Computed values

We ran DFT (r2SCAN) on MgTi₂Tl [P4/mmm, tetragonal] and found that its net magnetic moment is 0.00 μB/atom.

We ran r2SCAN+U on BaFe₂O₄ [C2, monoclinic] and found that its density is 4.55 g/cm³ and its energy above competing phases is -15 meV/atom. Experimentally, BaFe2O4 (hexagonal, P63/mmc) has a density of 4.78 g/cm³ (298 K, X-ray).